Simulation summary

According to r2SCAN, PbCd2Te3 (Cc) has a speed of sound (shear waves, polycrystal) of 0.850 km s⁻¹ and a Debye temperature Θ_D from the average sound velocity of 85.10 K. According to MACE-MPA-0+D3(BJ) (machine-learned potential), Ba2Ag2Bi2Se5S (Pm) has a speed of sound (shear waves, polycrystal) of 1.722 km s⁻¹ and a Debye temperature Θ_D from the average sound velocity of 188.5 K. At the PBEsol level, Zn4SbPN6 (Cm) shows a speed of sound (shear waves, polycrystal) of 3.617 km s⁻¹ and a Debye temperature Θ_D from the average sound velocity of 531.3 K. According to PBEsol, Ba3ZnCdSb4 (Cm) has a speed of sound (shear waves, polycrystal) of 1.842 km s⁻¹ and a Debye temperature Θ_D from the average sound velocity of 190.2 K. According to PET-MAD-S 1.6 (machine-learned potential), CsTlCuAgBr3Cl (P1) has a speed of sound (shear waves, polycrystal) of 0.944 km s⁻¹ and a Debye temperature Θ_D from the average sound velocity of 96.67 K. According to PBEsol, Pd2Al3Sn (Pn-3m) has a speed of sound (shear waves, polycrystal) of 2.534 km s⁻¹ and a Debye temperature Θ_D from the average sound velocity of 322.3 K. According to PBEsol, V3Ag (Cmmm) has a speed of sound (shear waves, polycrystal) of 2.529 km s⁻¹ and a Debye temperature Θ_D from the average sound velocity of 353.0 K. At the PBEsol level, Ag2HgSnS2TeSe (Cm) shows a speed of sound (shear waves, polycrystal) of 1.470 km s⁻¹ and a Debye temperature Θ_D from the average sound velocity of 165.2 K. At the PET-MAD-S 1.6 (machine-learned potential) level, Ac2Lu2Te3S3 (Cm) shows a speed of sound (shear waves, polycrystal) of 1.897 km s⁻¹ and a Debye temperature Θ_D from the average sound velocity of 203.6 K. At the PBE0 level, CdHgZn2Te3Se (Cm) shows a speed of sound (shear waves, polycrystal) of 1.780 km s⁻¹ and a Debye temperature Θ_D from the average sound velocity of 190.0 K. At the MACE-MPA-0 (machine-learned potential) level, Mn2ZnGaGe2 (Cmcm) shows a speed of sound (shear waves, polycrystal) of 2.475 km s⁻¹ and a Debye temperature Θ_D from the average sound velocity of 333.1 K. At the PET-OMAD-S (machine-learned potential) level, Zr3Pd2PtZn3In3 (Imm2) shows a speed of sound (shear waves, polycrystal) of 1.718 km s⁻¹ and a Debye temperature Θ_D from the average sound velocity of 223.0 K. At the PBEsol level, Ta3Mn2Fe (P4/mmm) shows a speed of sound (shear waves, polycrystal) of 2.679 km s⁻¹ and a Debye temperature Θ_D from the average sound velocity of 372.2 K. According to PBEsol, Mo3Cr (Immm) (remark: doubtful: two programs disagree under PBEsol) has a speed of sound (shear waves, polycrystal) of 3.488 km s⁻¹ and a Debye temperature Θ_D from the average sound velocity of 477.7 K. According to PBEsol, GaAl2P2Sb (I-4m2) has a speed of sound (shear waves, polycrystal) of 3.270 km s⁻¹ and a Debye temperature Θ_D from the average sound velocity of 381.2 K. According to PBEsol, CsCuCdSe2 (Cmme) has a speed of sound (shear waves, polycrystal) of 1.311 km s⁻¹ and a Debye temperature Θ_D from the average sound velocity of 142.8 K. According to GFN1-xTB (tight binding), Cu2HgBrCl2I (P1) has a speed of sound (shear waves, polycrystal) of 1.282 km s⁻¹ and a Debye temperature Θ_D from the average sound velocity of 139.9 K. According to PBEsol, CsRbSe2 (Pmc21) has a speed of sound (shear waves, polycrystal) of 1.345 km s⁻¹ and a Debye temperature Θ_D from the average sound velocity of 136.8 K. At the PET-OMat-S+D3(BJ) (machine-learned potential) level, BaSrCa4P4 (C2/m) shows a speed of sound (shear waves, polycrystal) of 2.861 km s⁻¹ and a Debye temperature Θ_D from the average sound velocity of 308.6 K. At the SevenNet-l3i5 (machine-learned potential) level, YLuZnIn (I4/mmm) (remark: doubtful: it relaxed to a cell whose proportions differ from the given one's by over 8%) shows a speed of sound (shear waves, polycrystal) of 1.423 km s⁻¹ and a Debye temperature Θ_D from the average sound velocity of 165.4 K. At the PET-MAD-S 1.6 (machine-learned potential) level, Na2LiVS2Se2 (P2) shows a speed of sound (shear waves, polycrystal) of 1.389 km s⁻¹ and a Debye temperature Θ_D from the average sound velocity of 141.4 K. At the PBEsol level, BaSrMo2O8 (Pm) shows a speed of sound (shear waves, polycrystal) of 1.868 km s⁻¹ and a Debye temperature Θ_D from the average sound velocity of 247.5 K. At the PBEsol level, BaIn2Te2Se2 (C2) shows a speed of sound (shear waves, polycrystal) of 1.642 km s⁻¹ and a Debye temperature Θ_D from the average sound velocity of 168.9 K. According to PET-OMat-S (machine-learned potential), Sr2Pd2Mn2SiGe3 (C2) has a speed of sound (shear waves, polycrystal) of 2.711 km s⁻¹ and a Debye temperature Θ_D from the average sound velocity of 337.8 K.